Computed values

| Compound | Case | Functional | Remark | Result |
|---|---|---|---|---|
| amorphous In-Ga oxide (In:Ga = 1:1) | O atom (bonded to 3 In and 1 Ga at 1.93 to 2.55 Å), defect-free, quenched sample 1 | LAK on r2SCAN geometries | such values missed their lab check; a learned potential made the glass | oxygen-17 quadrupolar coupling C_Q 2.46 MHz |
| underdense amorphous InGaZnO$_{4}$ of density 5.24 g/cm³ | O atom (bonded to 1 In and 2 Ga; 3.36 Å from the defect) at an O vacancy holding one H (charge -1; as H on metal; the missing O was bonded to 2 In, 1 Ga and 1 Zn; nearest metals Zn at 1.8 Å, Ga at 1.9 Å, In at 2.0 Å, In at 2.6 Å and In at 3.8 Å) | LAK on r2SCAN geometries | such values missed their lab check; a learned potential made the glass; it may ionize in a larger cell; metals trap two of the electrons, and in HSE06 such forms are almost never as stable as charge +1 | oxygen-17 quadrupolar coupling C_Q 5.59 MHz |
| amorphous In-Ga-Zn oxide (In:Ga:Zn = 5:1:6) | O atom (bonded to 2 In and 1 Zn; 2.47 Å from the defect) at an O vacancy (charge +2; the missing O was bonded to 2 In and 2 Zn; nearest metals In at 2.2 Å, Zn at 2.2 Å, Zn at 2.2 Å, In at 2.3 Å and Zn at 3.6 Å) | r2SCAN meta-GGA | such values missed their lab check; a learned potential made the glass; includes a lasting rearrangement of the glass | oxygen-17 quadrupolar coupling C_Q 6.29 MHz; EFG tensor asymmetry 0.18 |
| a-InGaZnO (In:Ga:Zn = 2:1:1) | O atom (bonded to 1 In, 1 Ga and 1 Zn at 1.84 to 2.15 Å), defect-free, melt-quenched sample 4 | r2SCAN with semicore states | such values missed their lab check; a learned potential made the glass | oxygen-17 quadrupolar coupling C_Q 5.15 MHz |
| a-InGaZnO (In:Ga:Zn = 2:2:1) | O atom (bonded to 1 In, 1 Ga and 2 Zn at 1.83 to 2.21 Å), defect-free, melt-quenched sample 6 | HSE06 on r2SCAN geometries | such values missed their lab check; a learned potential made the glass | oxygen-17 quadrupolar coupling C_Q -3.87 MHz |
| a-InGaZnO (In:Ga:Zn = 1:3:6) | O atom (bonded to 2 In, 1 Ga and 1 Zn; 3.84 Å from the defect) at interstitial H (charge +1; as a hydroxyl; nearest metals Zn at 2.5 Å, Zn at 2.5 Å, Zn at 2.5 Å, In at 2.6 Å and Zn at 3.1 Å) | r2SCAN meta-GGA | such values missed their lab check; a learned potential made the glass | oxygen-17 quadrupolar coupling C_Q 2.48 MHz; EFG tensor asymmetry 0.79 |
| amorphous In-Ga-Zn oxide (In:Ga:Zn = 2:1:2) | O atom (bonded to 1 In, 1 Ga and 2 Zn; 3.57 Å from the defect) at interstitial H (charge +1; as a hydroxyl; nearest metals Ga at 2.4 Å, In at 2.4 Å, In at 2.7 Å, Zn at 2.8 Å and Zn at 3.0 Å) | r2SCAN meta-GGA | such values missed their lab check; a learned potential made the glass | oxygen-17 quadrupolar coupling C_Q -1.54 MHz; EFG tensor asymmetry 0.12 |
| a-InGaZnO (In:Ga:Zn = 1:1:2) | O atom (bonded to 3 In and 1 Zn at 1.94 to 2.34 Å), defect-free, melt-quenched sample 1 | LAK on r2SCAN geometries | such values missed their lab check; a learned potential made the glass | oxygen-17 quadrupolar coupling C_Q -2.57 MHz |
| In-Zn-O in the amorphous phase (In:Zn at. ratio 1:1) | O atom (bonded to 1 In and 3 Zn at 1.98 to 2.10 Å), defect-free, melt-quenched sample 3 | r2SCAN meta-GGA | such values missed their lab check; a learned potential made the glass; the sign means little, as η is near 1 | oxygen-17 quadrupolar coupling C_Q -2.11 MHz; EFG tensor asymmetry 0.99 |
| a-InGaZnO (In:Ga:Zn = 5:1:3) | O atom (bonded to 2 In and 1 Zn at 1.91 to 2.13 Å), defect-free, melt-quenched sample 3 | r2SCAN meta-GGA | such values missed their lab check; a learned potential made the glass | oxygen-17 quadrupolar coupling C_Q 3.32 MHz; EFG tensor asymmetry 0.83 |
| a-InGaZnO (In:Ga:Zn = 1:1:4) | O atom (bonded to 1 Ga and 3 Zn at 1.88 to 2.33 Å), defect-free, melt-quenched sample 1 | r2SCAN meta-GGA | such values missed their lab check; a learned potential made the glass | oxygen-17 quadrupolar coupling C_Q 2.67 MHz; EFG tensor asymmetry 0.33 |
| a-InGaZnO (In:Ga:Zn = 10:1:1) | O atom (bonded to 3 In and 1 Zn; 3.56 Å from the defect) at an O vacancy (charge 0; the missing O was bonded to 3 In; nearest metals In at 2.0 Å, In at 2.1 Å, In at 2.3 Å, In at 2.9 Å and Zn at 3.2 Å) | HSE06 on r2SCAN geometries | such values missed their lab check; a learned potential made the glass; it may ionize in a larger cell | oxygen-17 quadrupolar coupling C_Q -2.81 MHz |